Computed values

[r2SCAN+rVV10] bare, unpassivated (-111) surface of the monoclinic polymorph of ZrO2, surface Zr atom (bonded to 7 O; 1.4 Å below the adsorbate-free surface's top heavy atom) beside reacted ClF3 (split into ClF (on O and Zr) and 2 × F (on Zr)), coverage 0.75 per nm² (remark: other products may be lower): minimum Zr–O bond length = 2.08 Å, max. Zr-O bond distance = 2.43 Å